Calculated properties

We ran DFT (r2SCAN) on neutral antisite Ta on the Nb sublattice in C5Nb2Ta3 [C2/m] (30 atoms per supercell) and found that its D(E) averaged from about 0.4 eV below to about 0.4 eV above E_F is 0.308 states/eV per atom.

We ran revPBE on IrCuAl3 [P3m1] and found that its D(E) averaged from about 0.2 eV below to about 0.2 eV above E_F is 0.201 states/eV per atom.

When a BrCo2P(11-20) slab [P-6m2] (9.8 Å thin film) is calculated with DFT-PBEsol (remark: doubtful: it includes the strain energy of another functional's geometry), the surface energy γ is 1.17 J/m2.

We ran DFT-PBE on a NiPtSi2(100) slab [Pmn2_1] (5.2 Å thin film) and found that its theoretical band gap E_g is 0.00 eV.